Simulation summary

formula	system	method	remark	reaction energy for uptake of the ligand [eV]
β-ZrF4(100) with one added ZrF4 unit	reaction Zr(OH)2* + F* + H2O(g) → Zr(OH)3* + HF(g) at the added Zr atom (originally bonded to 6 F), 1.54 nm² cell	ωB97M-V//r2SCAN+rVV10	not checked against measurements	0.19